Crystal, Space group, System, Theory, Remark, Result
the reactant complex of the gas-phase reaction HfCp2Cl2 + B(OH)(OSiH3)2 → Hf(OB(OSiH3)2)CpCl2 + CpH, -, singlet; second reactant: a molecular model of boron's hydroxyl; surface modeled: silica, ωB97X-D3(BJ), -, entropy change from the isolated reactants at 298 K and 1 bar -180.6 J/(mol K); Hirshfeld partial charge summed over the first reactant's atoms 0.07 e
bare molybdenum(110), -, "reaction Mo(CO)6 → Mo(CO)5* + CO* at a full inhibitor layer of 1,2,4-triazole (bound by triazole → C2H3N3*; 2.6 per nm²), 1.54 nm² cell, gas at 10 Pa", transition-state theory on optB88-vdW//r2SCAN+rVV10, "not checked against measurements; from a constrained structure, not a true saddle; the inhibitors move aside, over an unknown barrier; the top may be a constrained point on the way into the layer; with estimated vibrations", Arrhenius Ea of the reaction from the adsorbed state at 250 °C 0.21 eV; log10 of the forward rate constant from the adsorbed state (s⁻¹) at 250 °C 8.8; log10 of the reactive sticking coefficient at 250 °C -2.9
gaseous Mn(CO)4, -, name: tetracarbonylmanganese, binary-encounter-Bethe (BEB) theory on Hartree-Fock orbitals with an ωB97M-V threshold, not checked against measurements; its ionization threshold is unsure; Hartree-Fock's electronic state may differ from DFT's; a ground state's spin is unsure, "kiz (Maxwellian, Te = 2 eV) 6.1e-16 m³/s; kiz (Maxwellian, Te = 3 eV) 3.1e-15 m³/s; kiz (Maxwellian, Te = 5 eV) 1.5e-14 m³/s; kiz (Maxwellian, Te = 10 eV) 7.4e-14 m³/s"
antiparallel bilayer of SnS2 on H-MoTe2 midway between AbA BaC and AbA CbA stacking, -, "sites lettered from the bottom, anions in capitals, strained to a common lattice", HSE06-D3(BJ) on r2SCAN+rVV10 geometries, "not checked against measurements; sensitive to the layer spacing, which this method didn't relax", energy relative to AbA BaC stacking 38.68 meV per unit cell
bare CuO(111), -, "reaction Cu* + 2 HCOOH(g) → Cu vacancy holding 2 H + Cu(HCOO)2(g) at a top Cu atom (originally bonded to 3 O), 1.39 nm² cell", r2SCAN+rVV10, this method missed its lab check on which materials etch; another spin state is close in energy; r2SCAN+rVV10 distorts this crystal's cell, ΔE_overall per atom removed -0.07 eV
gallium nitride (GaN), -, "As_N–B_Ga center, in its lowest form at each charge", DFT (r2SCAN), not checked against measurements, "defect relaxation volume in charge state +2 at EF = E_VBM 8.4 Å^3; relaxation volume ΔV_rel of the +2 charge state, Fermi energy at the conduction band edge 19.8 Å^3; rate of change of the formation energy with equibiaxial tensile strain in (001), charge +2, Fermi level at the top of the valence band -177 meV/%; dE_f/dε for uniaxial stress ∥ [100] (ε > 0 in tension, q = +2, EF = E_VBM, min. over orientations) -143 meV/%; max. dE_f/dε over orientations (uniaxial stress ∥ [100], tensile ε > 0, q = +2, EF = E_VBM) 12 meV/%"
gas-phase reaction Be(NEt2)2 → Be(NEt2) + NEt2, -, -, ωB97M-V//PBE0-D3(BJ), not checked against measurements, ΔH_diss(298 K) of the bond 443.5 kJ mol⁻¹; Gibbs energy change on reaction at 298 K and 1 bar 390 kJ mol⁻¹; Gibbs energy change on reaction at 500 K and 1 bar 351 kJ mol⁻¹; Gibbs energy change on reaction at 700 K and 1 bar 312 kJ mol⁻¹
rutile TiO2 with 1 Sr for Ti and 2 F for O in 8 formula units, -, "lowest arrangement found, stress-free, space group Imm2, the ideal rutile cell's axes a ≤ b", DFT (PBEsol), the same calculation in PBEsol on the r2SCAN+rVV10 structure missed its lab check, optical dielectric constant ε_opt (E ∥ a) 5.32; optical dielectric constant along the b axis 5.32; optical dielectric constant along the c axis 5.63
amorphous InGaZnO4, -, "In atom (neighbours O at 1.98, 2.08, 2.10 and 2.10 Å; nearest metal Ga at 3.16 Å; 2.65 Å from the defect) at an O vacancy (charge +1; the missing O was bonded to 2 In and 2 Ga; nearest metals In at 2.0 Å, Ga at 2.1 Å, Ga at 2.3 Å, In at 2.6 Å and Zn at 2.9 Å)", DFT (r2SCAN), a learned potential made the glass; it may ionize in a larger cell; this form is never the stable one in HSE06, integrated s spin density within the atom's PAW sphere 0.006 electrons; p-projected spin density integrated over the atomic PAW sphere 0.002 electrons; d-orbital spin population in the atom's PAW sphere 0.001 electrons
diplatinum silicide (Pt2Si), #139, 0.2 at.% excess Pt, r2SCAN + transition-state theory with r2SCAN vibrations, this method missed its lab check on diffusion in compounds; a lower path may exist, Arrhenius activation energy of the basal-plane mass-transport diffusion coefficient of Si (not the tracer coefficient) at 300 °C 2.75 eV; common logarithm of the basal-plane net-transport diffusivity (not the tracer value) of silicon in cm²/s at 100 °C -40.2; common logarithm of the basal-plane net-transport diffusivity (not the tracer value) of silicon in cm²/s at 300 °C -27.2; common logarithm of the basal-plane net-transport diffusivity (not the tracer value) of silicon in cm²/s at 400 °C -23.6; pre-exponential factor of the net-transport (non-tracer) diffusion coefficient of Si in the basal plane 0.0009 cm²/s; activation volume for net-transport (non-tracer) diffusion of Si in the basal plane 0.69 atomic volumes
"aqueous cleavage of the Sn-O bond of Sn(OH)3-OZn(OH)(H2O)2 (a cluster model of an oxide of In, Ga, Zn or Sn, such as IGZO or ITO) by HF", -, "3 further explicit waters, etchant at 1 mol/L, a path on which the metal first binds the new group", ωB97M-V/SMD//B3LYP-D4, "this method missed its lab check; includes the metal's uptake of water; the metal may hold too few waters; forms with a further bridge, which can be much lower, were left out", "relative Gibbs energy of the pre-reactive complex (25 °C, separated reactants as zero) -112.9 kJ mol⁻¹; Gibbs free energy of the first transition state (Sn-F bond formation) relative to the separated reactants at 25 °C -65.1 kJ mol⁻¹; Gibbs free energy at 25 °C of intermediate Int1 (after the metal binds a new ligand other than water, before bond cleavage) referenced to the infinitely separated reactants -136.7 kJ mol⁻¹; free energy of the second transition state (2 hydrogen transfers) with respect to the isolated reactants at 25 °C -74.8 kJ mol⁻¹; Gibbs free energy of the second intermediate (bond intact, new non-water ligand on the metal) relative to the separated reactants at 25 °C -78.7 kJ mol⁻¹; Gibbs free energy of TS3 (Sn-O bond cleavage) relative to the separated reactants at 25 °C -74.0 kJ mol⁻¹"
gas-phase reaction Co(dmp)3 → Co(dmp)2 + dmp, -, dmp: 3-dimethylaminopropyl, a collision-limit estimate on PBE0-D3(BJ), not checked against measurements; a ground state's spin is unsure, log₁₀ of the upper-bound high-pressure-limit rate coefficient in s⁻¹ at 200 °C 11.1; log₁₀ of the upper-bound high-pressure-limit rate coefficient in s⁻¹ at 300 °C 13.1
clean Ge(001)-(2×1) apart from the reaction site, -, "reaction SnCl3* → SnCl2* + Cl* (decomposition of an adsorbed fragment; the group's Cl moves to a surface Ge atom that is bonded to its site, and its Sn atom bonds to a surface Ge atom that is bonded to its site) at neighbouring atoms of two dimers in one row (Ge-SnCl3 and Ge-Cl), 2.56 nm² cell", rev-vdW-DF2//r2SCAN+rVV10, r2SCAN+rVV10 missed its lab check on barriers; the initial surface has a lower form; the reference surface relaxed to a lower form; the saddle covers only part of the step; the saddle may be that of another motion; the surface rearranged as it relaxed, activation energy 0.06 eV
β-Si3N4(0001) with 6.0 F and 6.0 NH per nm², -, "C atom (in CH3; bonded to 3 H, and to Si of the surface) of reacted AlMe2(OiPr) (split into C4H10AlFO (with F from the slab, on F) and CH3 (on Si)), coverage 0.67 per nm²", PBEsol ΔSCF on r2SCAN+rVV10 geometries, not checked against measurements; other products may be lower, ΔBE(C 1s) vs. C bonded to 3 H and Al in AlMe2(OiPr)(g) -0.41 eV
C, Fd-3m, "W on C's site, charge +1, 1 unpaired electron", DFT (r2SCAN), "rough, as its electronic state depends on the k-points; the force constants are rough", smallest eigenvalue of the on-site force-constant matrix of W 44.8 eV/Å²; middle eigenvalue of the on-site force-constant matrix of W 48.6 eV/Å²; W self-force constant along the stiffest principal axis 56.4 eV/Å²
"decomposition SiH3I* → SiH3* + I* over MnP-structured RhSi (011), Si termination, axes b < a < c", -, -, harmonic transition-state theory on RPBE//rev-vdW-DF2, a pose with a barely broken bond is lower; no saddle was found on the path, lg(k_fwd/s⁻¹) at 200 °C 11.2; lg(k_fwd/s⁻¹) at 300 °C 11.8; lg(k_fwd/s⁻¹) at 400 °C 12.3
"two-layer InSe in parallel orientation (lower layer AbbA, upper layer BccB)", -, "under a vertical pressure of 0.5 GPa, sites lettered from the bottom, anions in capitals", r2SCAN+rVV10, not checked against measurements, calculated energy band gap 1.49 eV
CHOH adsorbed on the Ru(0001) surface, -, -, rev-vdW-DF2, "some starts fell apart, so it may be short-lived", "shortest interfacial C–Ru bond, adsorbate C to surface Ru 2.06 angstrom; shortest interfacial O–Ru bond, adsorbate O to surface Ru 2.21 angstrom; internal C-H bond length of the adsorbate 1.10 angstrom; internal C-O bond length of the adsorbate 1.48 angstrom; internal O-H bond length of the adsorbate 0.98 angstrom"
Sc adatom on pristine freestanding monolayer h-BN, -, "where it lands, in a periodic sheet of 72 atoms", r2SCAN+rVV10, -, highest occupied molecular orbital (HOMO) energy with respect to the vacuum on the atom's side of the sheet -3.10 eV; LUMO energy relative to the vacuum level on the atom's side -1.82 eV
an adatom of O on free-standing monolayer GeS (puckered), -, -, r2SCAN+rVV10+SOC, one charge is never the lowest in HSE06 (negative U); an unsure charge correction; such values missed their lab check, (−/2−) charge transition level above the VBM 1.67 eV; (−/2−) charge transition level below the CBM 0.28 eV; (-1/-2) charge transition level relative to the vacuum level -3.66 eV
free pair of neutral cobalt and gold atoms, -, "lowest electronic state found, relative to the separate atoms", scalar-relativistic PBE0, not checked against measurements, interaction potential at an internuclear distance of 0.8 Å 435.5 eV; interaction potential at an internuclear distance of 0.9 Å 260.6 eV; interaction potential at an internuclear distance of 1 Å 161.0 eV; interaction potential at an internuclear distance of 1.1 Å 101.6 eV; interaction potential at an internuclear distance of 1.2 Å 64.66 eV; interaction potential at an internuclear distance of 1.3 Å 41.31 eV
gaseous RuOBr2, -, name: dibromooxoruthenium, binary-encounter-Bethe (BEB) theory on Hartree-Fock orbitals with an ωB97M-V threshold, not checked against measurements; Hartree-Fock's electronic state may differ from DFT's; a ground state's spin is unsure, maximum total electron ionization cross section σ_max 12.7 Å²; electron energy at the ionization cross section maximum 73 eV
the aqueous cleavage of the Si-O bond of SiF3-OSi(NH2)3 (a cluster model of silicon oxynitride) by acid hydrolysis with H3O⁺, -, "3 further explicit waters, etchant at 1 mol/L, an alternative to the lowest path found, associative path", PBE0-D3(BJ)/SMD//B3LYP-D4, "this method missed its lab check; rough, as a constrained structure stands in for a saddle", Δ‡G at 25 °C (greatest increase from the reactants or any preceding local minimum) 41.1 kJ mol⁻¹
NbAl3, I4/mmm, "(211) surface, outer planes as cut: Nb/Al/Al/Al at depths of 0.0/0.4/0.8/1.3 Å, axes: 3.8 × 3.8 × 8.6 Å", rev-vdW-DF2, not checked against measurements, surface energy (at mid-range chemical potentials) 2.66 J/m^2; surface energy (Al-poor limit) 2.50 J/m^2; surface energy (Al-rich limit) 2.82 J/m^2